Calculated properties

We ran PET-OMat-S (machine-learned potential) on Ba2Sr6Au (Fm-3m) and found that its longitudinal speed of sound in a polycrystal is 2.405 km/s, its transverse speed of sound in a polycrystal is 1.304 km/s and its elastic Debye temperature is 115.2 K.
We ran r2SCAN on Mn3Ge (Pm-3n, #223) (remark: doubtful) and found that its longitudinal speed of sound in a polycrystal is 4.810 km/s, its transverse speed of sound in a polycrystal is 2.744 km/s and its elastic Debye temperature is 369.2 K.
We ran HSE06 on Na2LiRhH6 (Fm-3m, #225) and found that its longitudinal speed of sound in a polycrystal is 5.520 km/s, its transverse speed of sound in a polycrystal is 3.424 km/s and its elastic Debye temperature is 533.3 K.
We ran PET-OMat-S (machine-learned potential) on Ga4Al2PSb2As3 (P1, #1) and found that its longitudinal speed of sound in a polycrystal is 4.758 km/s, its transverse speed of sound in a polycrystal is 2.786 km/s and its elastic Debye temperature is 313.8 K.
When Rb3SF (Pm-3m, #221) is calculated with PET-MAD-S 1.6+D3(BJ) (machine-learned potential), the longitudinal speed of sound in a polycrystal is 3.474 km/s, the transverse speed of sound in a polycrystal is 1.888 km/s and the elastic Debye temperature is 203.9 K.
When FeSeS (P213, #198) is calculated with PET-OMat-S (machine-learned potential), the longitudinal speed of sound in a polycrystal is 6.611 km/s, the transverse speed of sound in a polycrystal is 4.067 km/s and the elastic Debye temperature is 548.2 K.
We ran PBEsol on NbV5CoRh (Pmm2, #25) and found that its longitudinal speed of sound in a polycrystal is 6.796 km/s, its transverse speed of sound in a polycrystal is 3.652 km/s and its elastic Debye temperature is 512.7 K.
We ran PBEsol on Hf2Zr2GaSi (C2, #5) and found that its longitudinal speed of sound in a polycrystal is 5.048 km/s, its transverse speed of sound in a polycrystal is 2.934 km/s and its elastic Debye temperature is 363.3 K.
We ran PBEsol on Sc6O3N2 (C2/m, #12) and found that its longitudinal speed of sound in a polycrystal is 8.577 km/s, its transverse speed of sound in a polycrystal is 5.117 km/s and its elastic Debye temperature is 736.5 K.
We ran MACE-MPA-0 (machine-learned potential) on ScHfCuGa (F-43m, #216) and found that its longitudinal speed of sound in a polycrystal is 4.281 km/s, its transverse speed of sound in a polycrystal is 2.292 km/s and its elastic Debye temperature is 292.3 K.
We ran PBEsol on WMo2Cr (F-43m, #216) and found that its longitudinal speed of sound in a polycrystal is 6.253 km/s, its transverse speed of sound in a polycrystal is 3.417 km/s and its elastic Debye temperature is 465.8 K.
As measured, Ni3Al (Pm-3m) has a Debye temperature of 391 K (calorimetric, specific heat). We ran EAM (force field) on γ′-Ni3Al (Pm-3m) and found that its longitudinal speed of sound in a polycrystal is 4.976 km/s, its transverse speed of sound in a polycrystal is 2.501 km/s and its elastic Debye temperature is 363.6 K.